Computed values

monoclinic bismuth ferrite in Pm; HSE; E_form: -1.43 eV per atom
orthorhombic GeBPO₅ in Pna2₁; r2SCAN+rVV10; density: 2.95 g/cm³; energy relative to the most stable decomposition products: 68 meV/atom; E_coh: 5.70 eV per atom
monoclinic Cu₂NiF₈ in P2₁; r2SCAN+U; shear modulus: 44 GPa; Young's modulus of elasticity: 109 GPa
orthorhombic Sc₂Ag₃Ge₃ in Amm2; r²SCAN; average volume per atom: 18.2 Å^3/atom
orthorhombic FeVF₇ in Imma; r2SCAN+U; net magnetization: 0.00 Bohr magnetons per atom
monoclinic Ba₃Ni₃As₄ in C2/m, spin-unpolarized; r²SCAN; E_form: -0.84 eV per atom
CoGaTaS5 in P3m1; r2SCAN+rVV10; E_form: -0.82 eV per atom
ZnBeSiO4 in I212121; HSE; net magnetization: 0.00 Bohr magnetons per atom
NiPd6Sb in Fm-3m, u: 4.0, double counting: fixed, bands: r2scan, kelvin: 600; r2SCAN+DMFT at 600 K with U = 4 eV and a fixed double counting, paramagnetic; DMFT gap in the paramagnetic phase: 0.0 eV; largest long-lived local moment of the paramagnet along a single axis from dynamical mean-field theory: 0.60 μB; maximum root-mean-square z component of the instantaneous local moment in DMFT: 1.08 μB
trigonal Zn₂TiMoN₄ in P3m1; r²SCAN; E_form: -0.66 eV per atom
rhombohedral Ge₃Se₇ in R3̄m; r2SCAN+rVV10; net magnetization: 0.00 Bohr magnetons per atom
trigonal CuMgCrTe₃ in P3m1; r2SCAN+rVV10; density: 6.04 g/cm³; energy relative to the most stable decomposition products: 80 meV/atom; E_coh: 3.36 eV per atom; density of states at the Fermi energy: 0.18 per eV per atom
orthorhombic Sr₃Fe₂B₄C₄AsP in Aea2, double counting: fixed, bands: pbesol, kelvin: 600; PBEsol+DMFT at 600 K with a fixed double counting, paramagnetic; DMFT gap in the paramagnetic phase: 0.0 eV; m*/m_band (DMFT): 2.13; Sommerfeld parameter γ per f.u. in dynamical mean-field theory (DMFT): 16.7 mJ/(mol K²); largest long-lived local moment of the paramagnet along a single axis from dynamical mean-field theory: 0.89 μB; maximum root-mean-square z component of the instantaneous local moment in DMFT: 2.01 μB
orthorhombic CuV₂O₅ in Pmmn; r2SCAN linear response; linear-response Curie–Weiss temperature Θ_CW: 177 K; mean-field Néel temperature T_N from linear-response theory: 250 K
monoclinic Ga₃VO₆ in C2/c; r2SCAN+U; E_form: -2.26 eV per atom
tetragonal Cs₄OI₂ in I4/mmm; r²SCAN; net magnetization: 0.00 Bohr magnetons per atom
orthorhombic Ge₂Te in Pmmn; r2SCAN+rVV10; calculated bandgap energy: 0.00 eV
monoclinic CuAl₃O₅ in P2₁/m; r²SCAN; average volume per atom: 9.7 Å^3/atom
Ca2MnTc3O9 in Pnma; r2SCAN+U; E_form: -2.29 eV per atom
monoclinic Hg₂ZnTe₃ in Cc; r2SCAN+rVV10; density: 7.28 g/cm³; energy relative to the most stable decomposition products: 5 meV/atom; E_coh: 2.06 eV per atom
orthorhombic NbV₂O₆ in Pca2₁; r2SCAN+U; average volume per atom: 10.6 Å^3/atom
TaSiO4 in P1; r²SCAN; average volume per atom: 13.9 Å^3/atom
Ca3CuFe2O7 in Pmc21; r2SCAN+U; maximum local magnetic moment: 3.72 μB; net magnetization: 0.00 T; energetic preference for ferromagnetism over the lowest-lying alternative ordering: -288 meV per magnetic atom
Cu2MgSiTe4 in C2/m; r2SCAN+rVV10; density: 5.60 g/cm³; energy relative to the most stable decomposition products: 147 meV/atom; E_coh: 3.31 eV per atom